Calculated properties

TASK run on V_O + 2 H near the m-HfO2(001)/a-SiO2 interface, 6.2 Å into the amorphous SiO2 from interface 1 (remark: one site in one model; one charge is only metastable; its depth differs with its charge; the same calculation in HSE06 missed its lab check) finished: Fermi level above the monoclinic HfO2 VBM at which charge states +1 and 0 have equal formation energy = -0.33 eV